First-principles data

According to LDA, Si$_2$CGe (P3m1, trigonal) has an electronic DOS in a window of about ±0.2 eV centered on the Fermi energy of 0.249 states/eV per atom.
At the rev-vdW-DF2 level, TiMoN$_2$ (R$\bar{3}$m, rhombohedral) shows an electronic DOS in a window of about ±0.2 eV centered on the Fermi energy of 0.570 states/eV per atom and an average band velocity magnitude at E$_F$ of 5.084 10⁵ m/s.
According to PBEsol, WP (Pnma) (on the lattice of FeP) has an electronic DOS in a window of about ±0.2 eV centered on the Fermi energy of 0.313 states/eV per atom.
At the RPBE level, CuAu$_2$In$_3$ (P3m1, trigonal) shows an electronic DOS in a window of about ±0.2 eV centered on the Fermi energy of 0.370 states/eV per atom.
According to PBE+U, Cu$_3$AsP$_2$Cl$_2$ (Fmm2, orthorhombic) (pressurized to 3 GPa) has an electronic DOS in a window of about ±0.2 eV centered on the Fermi energy of 0.305 states/eV per atom.
At the MS2 level, Ta$_2$NbW$_2$C$_5$ (R$\bar{3}$m, rhombohedral) (pressurized to 10 GPa) shows an electronic DOS in a window of about ±0.2 eV centered on the Fermi energy of 0.310 states/eV per atom.
According to SCAN, HfTiCSi (Pmn2$_1$, orthorhombic) ((001) plane strained biaxially by -2.4%) has an electronic DOS in a window of about ±0.2 eV centered on the Fermi energy of 0.349 states/eV per atom, a ΔE vs. the undeformed cell of 18.62 meV atom⁻¹ and an average of the two in-plane principal stresses (tension taken as positive) of -9.365 GPa.
According to MS2, gamma-TiH (P42/mmc) (at 2.5 GPa) has an electronic DOS in a window of about ±0.2 eV centered on the Fermi energy of 0.478 states/eV per atom and an average band velocity magnitude at E$_F$ of 2.843 10⁵ m/s.
According to PBEsol, Ni3Cu3Sn2 (R-3m) (at 7.5 GPa) has an electronic DOS in a window of about ±0.2 eV centered on the Fermi energy of 0.394 states/eV per atom.
At the PBEsol level, La$_2$NiSiO$_6$ (P4/mmm, tetragonal) (remark: not the ground state) shows an electronic DOS in a window of about ±0.2 eV centered on the Fermi energy of 0.159 states/eV per atom, a spin polarization near E$_F$ of -58.09 % and a maximum atom-resolved spin moment of 0.413 Bohr magnetons.
According to PBEsol, MoNiP (P-62m) has an electronic DOS in a window of about ±0.2 eV centered on the Fermi energy of 0.711 states/eV per atom.
According to r²SCAN, 1T-TiSe2 (P-3m1) has an electronic DOS in a window of about ±0.2 eV centered on the Fermi energy of 0.244 states/eV per atom and an average band velocity magnitude at E$_F$ of 3.919 10⁵ m/s.
According to r²SCAN, cubic perovskite BaMoO$_3$ has an electronic DOS in a window of about ±0.2 eV centered on the Fermi energy of 0.392 states/eV per atom.
At the PW91 level, InGaNSb (P222$_1$, orthorhombic) shows an electronic DOS in a window of about ±0.2 eV centered on the Fermi energy of 0.382 states/eV per atom.
At the TPSS level, LaIr$_3$Si$_2$ (P6/mmm, hexagonal) (pressurized to 7.5 GPa) shows an electronic DOS in a window of about ±0.2 eV centered on the Fermi energy of 0.236 states/eV per atom.
At the PBEsol level, MnFePd$_2$ (P4/mmm, tetragonal) (remark: not the ground state) shows an electronic DOS in a window of about ±0.2 eV centered on the Fermi energy of 1.067 states/eV per atom, an average band velocity magnitude at E$_F$ of 3.095 10⁵ m/s, a spin polarization near E$_F$ of -66.24 % and a maximum atom-resolved spin moment of 3.614 Bohr magnetons.
According to LDA, SrCaNb2O6 (P4/mmm) has an electronic DOS in a window of about ±0.2 eV centered on the Fermi energy of 0.235 states/eV per atom.
At the PBEsol level, La2NiSiTe6 (P4/mmm) (at 5 GPa) shows an electronic DOS in a window of about ±0.2 eV centered on the Fermi energy of 0.517 states/eV per atom.
According to RPBE, a sheet of W2VS4Se2 has an electronic DOS in a window of about ±0.2 eV centered on the Fermi energy of 0.389 states/eV per atom, a spin polarization near E$_F$ of 0.09 % and a maximum atom-resolved spin moment of 0.313 Bohr magnetons.
According to PW91, VFeC (P3m1, trigonal) (uniaxially strained by -0.8% along [0001]) has an electronic DOS in a window of about ±0.2 eV centered on the Fermi energy of 0.922 states/eV per atom, an average band velocity magnitude at E$_F$ of 2.307 10⁵ m/s, a spin polarization near E$_F$ of 18.80 % and a maximum atom-resolved spin moment of 1.042 Bohr magnetons.
According to LDA, Li$_3$MoI$_6$ (Fm$\bar{3}$m, cubic) (pressurized to 15 GPa) has an electronic DOS in a window of about ±0.2 eV centered on the Fermi energy of 0.516 states/eV per atom.
At the PBEsol level, PbSi2C2Sn (P3m1) (on the lattice of TiSi2C2Sn) shows an electronic DOS in a window of about ±0.2 eV centered on the Fermi energy of 0.274 states/eV per atom.
At the PBE level, CoNiSi4 (P4/mmm) (-0.75% uniaxial strain along [001]) shows an electronic DOS in a window of about ±0.2 eV centered on the Fermi energy of 0.194 states/eV per atom.
At the r²SCAN level, SnGe9 (Imm2) shows an electronic DOS in a window of about ±0.2 eV centered on the Fermi energy of 0.016 states/eV per atom.
According to PBEsol, Li$_2$AuGe (F$\bar{4}$3m, cubic) (constrained to the Li$_2$AuSn lattice) has an electronic DOS in a window of about ±0.2 eV centered on the Fermi energy of 0.285 states/eV per atom and an average band velocity magnitude at E$_F$ of 8.938 10⁵ m/s.
According to LAK, FeSi-type PtGa has an electronic DOS in a window of about ±0.2 eV centered on the Fermi energy of 0.231 states/eV per atom.
According to r²SCAN, Cu6GaSn (Pmm2) (+1.6% biaxial strain in the (001) plane) (remark: doubtful: the k-mesh, or the interpolation on it, may be too coarse) has an electronic DOS in a window of about ±0.2 eV centered on the Fermi energy of 0.288 states/eV per atom.
At the PBEsol level, KAu$_5$ (P6/mmm, hexagonal) (remark: doubtful) shows an electronic DOS in a window of about ±0.2 eV centered on the Fermi energy of 0.238 states/eV per atom.
At the PBEsol level, W$_3$GeSi$_5$ (Cm, monoclinic) ((010) plane strained biaxially by -3%) (remark: doubtful) shows an electronic DOS in a window of about ±0.2 eV centered on the Fermi energy of 0.085 states/eV per atom.
At the MS2 level, TaRuCoPt (P4mm, tetragonal) shows an electronic DOS in a window of about ±0.2 eV centered on the Fermi energy of 0.866 states/eV per atom, an average band velocity magnitude at E$_F$ of 2.133 10⁵ m/s and a spin polarization near E$_F$ of -46.56 %.
According to r²SCAN+rVV10, ReAsF (P$\bar{6}$m2, hexagonal) has an electronic DOS in a window of about ±0.2 eV centered on the Fermi energy of 0.700 states/eV per atom.
According to LDA, ordered CdSe$_{0.5}$Te$_{0.5}$ (R$\bar{3}$m, rhombohedral) has an electronic DOS in a window of about ±0.2 eV centered on the Fermi energy of 0.299 states/eV per atom and an average band velocity magnitude at E$_F$ of 5.017 10⁵ m/s.